PBEsol predicts that polar orthorhombic (Pca21) HfO2 with Lu on 6.25% of the cation sites and compensating vacancies on 1.56% of the O sites ((111) film at +2% biaxial strain, one quasi-random Hf30Lu2O63 cell, lowest unconstrained path found for polarization reversal in 32 formula units) (remark: not checked against measurements; the path passes a structure below both polar states) has a switching barrier of 22.1 meV per formula unit.

one-shot HSE06 on r2SCAN+rVV10 orbitals and geometries predicts that a substrate-free ZrO2 film with a thickness of 8 cation layers, cut parallel to the (011) plane of the polar Pca21 crystal (P along [001], double-sided H2O adsorption (3 per face) with 1 H⁺ removed at P+ and re-adsorbed at P−, all per 38 Å² cell) (remark: not checked against measurements; the bare film is only metastable) has an energy change from the bare film (per cell, taking up H2O, negative if favorable) of -7.740 eV.

LDA predicts that the polar Pca2₁ phase of Hf0.5Zr0.5O2 with 6.25 cat.% Ba and 6.25 cat.% W (cell relaxed to zero stress, single Hf14Zr14Ba2W2O64 SQS, lowest-energy polarization inversion path found with no imposed uniformity, 32 f.u.) (remark: not checked against measurements) has a switching barrier of 9.8 meV per formula unit.

PBEsol ΔSCF on r2SCAN+rVV10 geometries gives a Si atom (in SiH2; bonded to 2 H, and to N of the surface) of reacted SiH3Cl (split into SiH2 (on N and Ta), H (on Ta) and Cl (on Ta)) on uncovered, distorted (100) face of TaN in its cubic phase (0.65 nm⁻² coverage) (remark: not checked against measurements; the thin slab distorts; the surface is metastable, as it has a lower form; the slab is probably too thin, so it may be 0.4 eV off; other products may be lower) a core-level Si 2p3/2 binding-energy shift (relative to Si bonded to 3 H and Cl in gaseous SiH3Cl, after adding the adsorbate-free surface's work function) of -3.93 eV.

LAK on r2SCAN geometries gives an O atom (bonded to 2 In, 1 Ga and 1 Zn; 3.59 Å from the defect) at interstitial H (charge -1; as H on metal; nearest metals In at 1.9 Å, In at 2.0 Å, In at 2.7 Å, In at 2.9 Å and In at 3.5 Å) in amorphous In-Ga-Zn-O (In:Ga:Zn = 4:1:1) (remark: such values missed their lab check; a learned potential made the glass; usually not the lowest form at this charge) a quadrupole coupling C_Q of ¹⁷O of -2.22 MHz.

r2SCAN on HSE06 geometries gives S_O-P_Si in low quartz (silicon(IV) oxide) (charge 0, spin 1/2, about C1 symmetry, nucleus: S with 1 Si at 2.06 Å and 1 P at 2.23 Å, part of the defect, 2.23 Å from the atom with the most spin) (remark: this charge is never the stable one) a quadrupole coupling eQVzz/h of ³³S of 23.3 MHz and a net spin on the atom (in its Voronoi cell) of 0.339 electrons.

r²SCAN predicts that an O atom (bonded to 1 In, 2 Ga and 1 Zn; 3.21 Å from the defect) at an O vacancy (charge 0; the missing O was bonded to 1 In and 2 Ga; nearest metals Ga at 1.6 Å, Ga at 1.6 Å, In at 2.9 Å, Ga at 3.1 Å and Zn at 3.1 Å) in amorphous In-Ga-Zn-O (In:Ga:Zn = 1:2:1) (remark: such values missed their lab check; a learned potential made the glass) has a quadrupole coupling C_Q of ¹⁷O of 1.52 MHz and a field-gradient asymmetry η of 0.78.

DD-r2SCAN gives the point defect Cr_Ge in tetragonal germanium(IV) oxide (M_tot = 1 μ_B at q = +1, M_tot = 2 μ_B at q = 0) (remark: a lower electronic state was found; such values missed their lab check) a vertical emission energy if radiative (electron capture at charge +1) of 3.80 eV and a vertical photoionization energy (hole release from charge +1) of 1.20 eV.